compound & symmetry & system & method & remark & result \\
\hline
Ga$_{2}$AuPt & P$\bar{3}$m1 & Si incorporated on the Ga sublattice (Si$_{\mathrm{Ga}}$), 16.7% Si & HSE06 & - & density of electronic states g(E) within roughly 0.4 eV on either side of the Fermi level 0.341 states/eV per atom \\
NiCo$_{3}$La$_{4}$O$_{10}$ & P$\bar{1}$ & - & PBEsol & - & density of electronic states g(E) within roughly 0.4 eV on either side of the Fermi level 0.563 states/eV per atom; spin polarization P close to the Fermi level -74.80 %; largest single-site spin moment (m$_{max}$) 1.530 μ_B; mixing energy relative to La$_{2}$Ni$_{2}$O$_{5}$ and La$_{2}$Co$_{2}$O$_{5}$ in the C2/c structure 11.52 meV atom⁻¹ \\
Mo$_{5}$Ta$_{4}$ & I4/mmm & Nb incorporated on the Ta sublattice (Nb$_{\mathrm{Ta}}$), 1 in 12 & r2SCAN+SOC & - & density of electronic states g(E) within roughly 0.4 eV on either side of the Fermi level 0.655 states/eV per atom \\
InFe$_{2}$Zr$_{2}$ & P4/mbm & Ta incorporated on the Zr sublattice (Ta$_{\mathrm{Zr}}$), 1 in 12 & HSE06 & - & density of electronic states g(E) within roughly 0.4 eV on either side of the Fermi level 0.459 states/eV per atom; spin polarization P close to the Fermi level -0.29 %; total spin magnetic moment of the cell 26.43 μ_B; largest single-site spin moment (m$_{max}$) 3.080 μ_B \\
Pt2Si & P31m & Al substituting for Pt (11-fold site), 1 in 18 & HSE12 & - & density of electronic states g(E) within roughly 0.4 eV on either side of the Fermi level 0.133 states/eV per atom \\
Ga$_{4}$Zn$_{3}$AgLa$_{2}$ & P$\bar{4}$m2 & neutral Zn vacancy (V$_{\mathrm{Zn}}$) (5-fold site), 30-atom cell & r²SCAN & - & density of electronic states g(E) within roughly 0.4 eV on either side of the Fermi level 0.426 states/eV per atom \\
delafossite CoPdO$_{2}$ & - & - & HSE06 & - & density of electronic states g(E) within roughly 0.4 eV on either side of the Fermi level 0.079 states/eV per atom \\
PuH$_{3}$ & P6$_{3}$/mmc & C incorporated on the H sublattice (C$_{\mathrm{H}}$) (9-fold site), 5.56% C & TASK & not the ground state & density of electronic states g(E) within roughly 0.4 eV on either side of the Fermi level 0.515 states/eV per atom; spin polarization P close to the Fermi level 97.66 %; total spin magnetic moment of the cell 27 μ_B; largest single-site spin moment (m$_{max}$) 4.922 μ_B \\
RuTa$_{17}$C$_{9}$ & R3m & - & HSEsol & - & density of electronic states g(E) within roughly 0.4 eV on either side of the Fermi level 0.247 states/eV per atom \\
K$_{3}$Nb$_{2}$O$_{9}$Ti & P$\bar{3}$m1 & - & r²SCAN & - & density of electronic states g(E) within roughly 0.4 eV on either side of the Fermi level 0.372 states/eV per atom \\
TaZrLaN$_{3}$ & P2$_{1}$/m & - & HSE06 & - & density of electronic states g(E) within roughly 0.4 eV on either side of the Fermi level 0.241 states/eV per atom \\
Pt$_{2}$Mg$_{5}$ & P$\bar{1}$ & - & r2SCAN-L & - & density of electronic states g(E) within roughly 0.4 eV on either side of the Fermi level 0.368 states/eV per atom \\
Cu$_{2}$AuMg & P4/mmm & neutral Mg-on-Au antisite defect (Mg$_{\mathrm{Au}}$), 32-atom cell & r2SCAN+SOC & - & density of electronic states g(E) within roughly 0.4 eV on either side of the Fermi level 0.300 states/eV per atom \\
RhTi$_{2}$ & Cmcm & - & BEEF-vdW & - & density of electronic states g(E) within roughly 0.4 eV on either side of the Fermi level 0.988 states/eV per atom \\
Hf2MoRu & P4/mmm & - & N12 & - & density of electronic states g(E) within roughly 0.4 eV on either side of the Fermi level 0.917 states/eV per atom \\
SnZn$_{2}$As$_{3}$ & Cc & - & r²SCAN & - & density of electronic states g(E) within roughly 0.4 eV on either side of the Fermi level 0.382 states/eV per atom \\
NiPd$_{6}$Ti & P4/mmm & neutral Pd vacancy (V$_{\mathrm{Pd}}$) (site 2 of 2), 32-atom cell & PBEsol & doubtful & density of electronic states g(E) within roughly 0.4 eV on either side of the Fermi level 1.157 states/eV per atom; spin polarization P close to the Fermi level 0.22 %; largest single-site spin moment (m$_{max}$) 0.645 μ_B \\
Al$_{5}$W & P6$_{3}$22 & - & PBEsol & - & density of electronic states g(E) within roughly 0.4 eV on either side of the Fermi level 0.197 states/eV per atom \\
Sn$_{2}$In$_{3}$CoCa$_{3}$ & P$\bar{6}$2m & - & HSE06 & - & density of electronic states g(E) within roughly 0.4 eV on either side of the Fermi level 0.259 states/eV per atom \\
Al$_{7}$Cu$_{2}$Y$_{2}$Ca & C2/m & neutral Y vacancy (V$_{\mathrm{Y}}$), 36-atom cell & r²SCAN & - & density of electronic states g(E) within roughly 0.4 eV on either side of the Fermi level 0.369 states/eV per atom \\
SrCa2YSe4 & P2/m & neutral Sr vacancy, 32-atom cell & HSE06 & - & density of electronic states g(E) within roughly 0.4 eV on either side of the Fermi level 0.187 states/eV per atom \\
Sc10Sb3As3 & P-62m & Ga substituting for As, 1 in 6 & r2SCAN+SOC & - & density of electronic states g(E) within roughly 0.4 eV on either side of the Fermi level 0.749 states/eV per atom \\
SnAuNiSb & P3m1 & Ga incorporated on the Sn sublattice (Ga$_{\mathrm{Sn}}$), 1 in 9 & HSE06 & - & density of electronic states g(E) within roughly 0.4 eV on either side of the Fermi level 0.305 states/eV per atom \\
ScSrSb & I4/mmm & - & HISS & - & density of electronic states g(E) within roughly 0.4 eV on either side of the Fermi level 0.705 states/eV per atom \\